Simulation summary

Gd2S3-type yttrium(III) oxide in Pnma
functional: HSE06
lattice constant a: 5.951 Å
lattice constant b: 3.304 Å
lattice constant c: 12.93 Å
density: 5.899 g/cm³
mean distance to the nearest neighbour: 2.257 Å
shortest distance from O to its first shell of neighbours: 2.213 Å
experiment: Y2O3 (cubic, Ia-3): density 5.03 g/cm³ (X-ray density)

W5Nb2 in R-3m, +1% biaxial strain in the (11-20) plane
functional: r²SCAN
lattice constant c: 19.67 Å
density: 15.76 g/cm³
mean distance to the nearest neighbour: 2.745 Å
shortest distance from Nb to its first shell of neighbours: 2.766 Å
longest distance from Nb to its first shell of neighbours: 2.858 Å
strain normal to the (11-20) plane: -0.904 %

Sn3PbO8 in Pm, -1% biaxial strain in the (001) plane
functional: LDA
median energy of the optical transitions: 6.583 eV

Mn2Pt10AsP in I4/mmm, spins alternating (101) planes
functional: HSE06
calculated band gap: 0.00 eV

ordered Mg0.25Cd0.25Hg0.5Te in I-4m2
functional: MACE-MPA-0 (machine-learned potential)
remark: without LO-TO splitting
highest zone-center phonon frequency: 177 cm-1

NiRuF6 in P312
functional: PBEsol
volume: 11.4 Å³/atom

Ag5Cd4 in I4/mmm
functional: r²SCAN
density of states within about 0.2 eV of the Fermi level: 0.268 states/eV per atom

W5Nb4 in P-3m1
functional: r²SCAN
bulk modulus: 249 GPa

AuV in P4/mmm, +3% uniaxial strain along [001]
functional: PBEsol
density of states within about 0.2 eV of the Fermi level: 1.146 states/eV per atom
mean Fermi velocity: 3.575 10⁵ m/s
energy relative to the unstrained cell: 5.478 meV/atom
uniaxial stress, positive in tension: 4.652 GPa

Pd4ZrTi2Ge2Si2 in Immm
functional: r²SCAN
calculated band gap: 0.00 eV

Ni3Co3Fe in I4mm
functional: EAM (force field)
bulk modulus: 169 GPa

TiMoS2Se2 in P3m1, +3% uniaxial strain along [11-20], other dimensions held
functional: r2SCAN+rVV10
calculated band gap: 0.00 eV